a-In–Ga–Zn–O with cation ratio In:Ga:Zn = 1:3:6, Zn atom (bonded to 3 O and 1 H; to 4 O without the defect; 1.69 Å from the defect) at interstitial H (charge -1; as H on metal; nearest metals Zn at 1.6 Å, Zn at 1.7 Å, Zn at 2.7 Å, Zn at 3.0 Å and Zn at 3.0 Å) | r²SCAN (remark: such values missed their lab check; a learned potential made the glass; usually not the lowest form at this charge; the sign means little, as η is near 1) | ⁶⁷Zn quadrupole coupling constant (C_Q): 22.5 MHz | EFG asymmetry parameter η: 0.93
low-density a-InGaZnO4 (ρ = 5.24 g/cm³), Zn atom (neighbours O at 1.85, 1.86 and 1.90 Å; nearest metal Ga at 3.10 Å; 2.3 Å from the defect) at an O vacancy (charge +2; the missing O was bonded to 2 Ga and 1 Zn; nearest metals Zn at 2.3 Å, Ga at 2.5 Å, Ga at 2.7 Å, In at 3.3 Å and Ga at 3.8 Å) | LAK on r²SCAN geometries (remark: such values missed their lab check; a learned potential made the glass; includes a lasting rearrangement of the glass) | ⁶⁷Zn quadrupole coupling constant (C_Q): 57.8 MHz | EFG asymmetry parameter η: 0.16
a-In–Ga–Zn–O with cation ratio In:Ga:Zn = 1:1:4, Zn atom (bonded to 4 O at 1.90 to 2.06 Å) (the lower in coupling of 2 such), defect-free, quenched sample 2 | r²SCAN (remark: such values missed their lab check; a learned potential made the glass) | ⁶⁷Zn quadrupole coupling constant (C_Q): -25.1 MHz | EFG asymmetry parameter η: 0.38
amorphous In-Ga-Zn oxide (In:Ga:Zn = 1:1:2), Zn atom (bonded to 4 O; 3.18 Å from the defect) at interstitial H (charge +1; as a hydroxyl; nearest metals Zn at 2.2 Å, Zn at 2.4 Å, Zn at 2.5 Å, Ga at 2.5 Å and In at 2.7 Å) | LAK on r²SCAN geometries (remark: such values missed their lab check; a learned potential made the glass) | ⁶⁷Zn quadrupole coupling constant (C_Q): -29.0 MHz
a-In–Ga–Zn–O with cation ratio In:Ga:Zn = 2:1:1, Zn atom (bonded to 4 O; 3.44 Å from the defect) at an O vacancy holding one H (charge -1; as H on metal; the missing O was bonded to 1 Ga and 2 Zn; nearest metals Zn at 1.6 Å, Ga at 1.6 Å, Zn at 2.2 Å, Zn at 2.6 Å and In at 3.3 Å) | LAK on r²SCAN geometries (remark: such values missed their lab check; a learned potential made the glass; the structure isn't a minimum in HSE06; it may ionize in a larger cell; metals trap two of the electrons, and in HSE06 such forms are almost never as stable as charge +1) | ⁶⁷Zn quadrupole coupling constant (C_Q): -10.5 MHz
amorphous oxide of Ga and Zn in the atomic ratio 1:5, Zn atom (bonded to 4 O at 1.91 to 2.04 Å), defect-free, quenched sample 1 | r²SCAN (remark: such values missed their lab check; a learned potential made the glass) | ⁶⁷Zn quadrupole coupling constant (C_Q): 18.1 MHz | EFG asymmetry parameter η: 0.86
amorphous oxide of Ga and Zn in the atomic ratio 1:2, Zn atom (bonded to 4 O at 1.89 to 2.05 Å) (the higher in coupling of 2 such), defect-free, quenched sample 1 | r²SCAN with semicore states (remark: such values missed their lab check; a learned potential made the glass; the sign means little, as η is near 1) | ⁶⁷Zn quadrupole coupling constant (C_Q): 28.3 MHz
amorphous In-Ga-Zn oxide (In:Ga:Zn = 4:2:3), Zn atom (bonded to 4 O; 3.28 Å from the defect) at interstitial H (charge -1; as H on metal; nearest metals In at 1.8 Å, In at 2.0 Å, Ga at 2.8 Å, Zn at 3.3 Å and Zn at 3.4 Å) | r²SCAN (remark: such values missed their lab check; a learned potential made the glass; usually not the lowest form at this charge; includes a lasting rearrangement of the glass) | ⁶⁷Zn quadrupole coupling constant (C_Q): 27.2 MHz | EFG asymmetry parameter η: 0.64
a-In–Ga–Zn–O with cation ratio In:Ga:Zn = 5:1:6, Zn atom (bonded to 5 O at 1.96 to 2.40 Å), defect-free, quenched sample 1 | r²SCAN (remark: such values missed their lab check; a learned potential made the glass) | ⁶⁷Zn quadrupole coupling constant (C_Q): -16.8 MHz | EFG asymmetry parameter η: 0.84
amorphous oxide of In and Zn in the atomic ratio 1:3, Zn atom (bonded to 4 O; 3.95 Å from the defect) at interstitial H (charge +1; as a hydroxyl; nearest metals Zn at 2.4 Å, Zn at 2.5 Å, Zn at 2.6 Å, In at 2.7 Å and Zn at 2.8 Å) | LAK on r²SCAN geometries (remark: such values missed their lab check; a learned potential made the glass; includes a lasting rearrangement of the glass) | ⁶⁷Zn quadrupole coupling constant (C_Q): -13.2 MHz
a-In–Ga–Zn–O with cation ratio In:Ga:Zn = 2:2:1, Zn atom (bonded to 4 O; 2.73 Å from the defect) at interstitial H (charge +1; as a hydroxyl; nearest metals Zn at 2.5 Å, Zn at 2.7 Å, Ga at 2.8 Å, In at 2.8 Å and In at 2.9 Å) | HSE06 on r²SCAN geometries (remark: such values missed their lab check; a learned potential made the glass) | ⁶⁷Zn quadrupole coupling constant (C_Q): 11.6 MHz
amorphous In-Ga-Zn oxide (In:Ga:Zn = 3:2:1), Zn atom (bonded to 5 O at 2.01 to 2.16 Å), defect-free, quenched sample 1 | r²SCAN (remark: such values missed their lab check; a learned potential made the glass) | ⁶⁷Zn quadrupole coupling constant (C_Q): -12.2 MHz | EFG asymmetry parameter η: 0.54
a-In–Ga–Zn–O with cation ratio In:Ga:Zn = 2:1:3, Zn atom (bonded to 4 O at 1.91 to 2.22 Å), defect-free, quenched sample 2 | LAK on r²SCAN geometries (remark: such values missed their lab check; a learned potential made the glass) | ⁶⁷Zn quadrupole coupling constant (C_Q): 30.5 MHz
amorphous In-Ga-Zn oxide (In:Ga:Zn = 3:1:2), Zn atom (bonded to 4 O at 1.89 to 2.02 Å), defect-free, quenched sample 2 | HSE06 on r²SCAN geometries (remark: such values missed their lab check; a learned potential made the glass) | ⁶⁷Zn quadrupole coupling constant (C_Q): 18.0 MHz
a-In–Ga–Zn–O with cation ratio In:Ga:Zn = 1:3:2, Zn atom (bonded to 4 O; 2.47 Å from the defect) at interstitial H (charge -1; as a hydroxyl; nearest metals Zn at 2.4 Å, Zn at 2.5 Å, Zn at 2.8 Å, In at 2.9 Å and Ga at 2.9 Å) | HSE06 on r²SCAN geometries (remark: such values missed their lab check; a learned potential made the glass; metals trap two of the electrons, and in HSE06 such forms are almost never as stable as charge +1) | ⁶⁷Zn quadrupole coupling constant (C_Q): -18.2 MHz
a-In–Ga–Zn–O with cation ratio In:Ga:Zn = 1:2:1, Zn atom (bonded to 5 O at 1.88 to 2.48 Å), defect-free, quenched sample 1 | LAK on r²SCAN geometries (remark: such values missed their lab check; a learned potential made the glass) | ⁶⁷Zn quadrupole coupling constant (C_Q): 32.5 MHz
amorphous Ga-Zn oxide (Ga:Zn = 1:1), Zn atom (bonded to 4 O; 2.92 Å from the defect) at an O vacancy holding one H (charge -1; as H on metal; the missing O was bonded to 2 Ga and 2 Zn; nearest metals Ga at 1.3 Å, Zn at 1.8 Å, Zn at 2.1 Å, Zn at 3.2 Å and Zn at 3.4 Å) | LAK on r²SCAN geometries (remark: such values missed their lab check; a learned potential made the glass; metals trap two of the electrons, and in HSE06 such forms are almost never as stable as charge +1) | ⁶⁷Zn quadrupole coupling constant (C_Q): -29.5 MHz
amorphous oxide of In and Zn in the atomic ratio 1:2, Zn atom (neighbours O at 1.94, 1.95 and 1.96 Å; H at 1.78 Å; nearest metal Zn at 3.12 Å; 1.78 Å from the defect) at an O vacancy holding two H (charge 0; as two H on metals; the missing O was bonded to 4 In; nearest metals In at 2.3 Å, In at 2.6 Å, In at 2.6 Å, In at 2.8 Å and Zn at 3.0 Å) | LAK on r²SCAN geometries (remark: such values missed their lab check; a learned potential made the glass) | ⁶⁷Zn quadrupole coupling constant (C_Q): 23.3 MHz | EFG asymmetry parameter η: 0.47
a-In–Ga–Zn–O with cation ratio In:Ga:Zn = 1:4:1, Zn atom (bonded to 4 O; 3.51 Å from the defect) at interstitial H (charge -1; as H on metal; nearest metals Ga at 1.6 Å, Ga at 2.5 Å, In at 2.7 Å, Ga at 2.9 Å and Ga at 3.4 Å) | LAK on r²SCAN geometries (remark: such values missed their lab check; a learned potential made the glass; usually not the lowest form at this charge) | ⁶⁷Zn quadrupole coupling constant (C_Q): -26.5 MHz
amorphous In-Ga-Zn oxide (In:Ga:Zn = 2:1:2), Zn atom (bonded to 4 O at 1.95 to 1.99 Å), defect-free, quenched sample 2 | LAK on r²SCAN geometries (remark: such values missed their lab check; a learned potential made the glass) | ⁶⁷Zn quadrupole coupling constant (C_Q): 14.8 MHz
amorphous oxide of In and Zn in the atomic ratio 1:1, Zn atom (bonded to 4 O; 2.28 Å from the defect) at an O vacancy (charge +2; the missing O was bonded to 1 In and 3 Zn; nearest metals Zn at 2.3 Å, Zn at 2.3 Å, Zn at 2.5 Å, In at 2.5 Å and Zn at 3.0 Å) | HSE06 on r²SCAN geometries (remark: such values missed their lab check; a learned potential made the glass; the sign means little, as η is near 1) | ⁶⁷Zn quadrupole coupling constant (C_Q): -19.2 MHz
amorphous In-Ga-Zn oxide (In:Ga:Zn = 5:1:3), Zn atom (bonded to 3 O; to 4 O without the defect; 2.38 Å from the defect) at an O vacancy (charge +2; the missing O was bonded to 1 Ga and 2 Zn; nearest metals Zn at 2.4 Å, Ga at 2.5 Å, Zn at 2.7 Å, Zn at 3.0 Å and Zn at 3.4 Å) | HSE06 on r²SCAN geometries (remark: such values missed their lab check; a learned potential made the glass; includes a lasting rearrangement of the glass) | ⁶⁷Zn quadrupole coupling constant (C_Q): 57.1 MHz
amorphous Ga-Zn oxide (Ga:Zn = 2:1), Zn atom (bonded to 4 O at 1.93 to 2.09 Å), defect-free, quenched sample 2 | LAK on r²SCAN geometries (remark: such values missed their lab check; a learned potential made the glass) | ⁶⁷Zn quadrupole coupling constant (C_Q): 52.6 MHz